## Y₄Rh₂Au (101̄1) surface [R3̄m, rhombohedral], 8.2-Å-thick slab
BEEF-vdW results
DOS near E_F (about ±0.2 eV): 0.933 states/eV per atom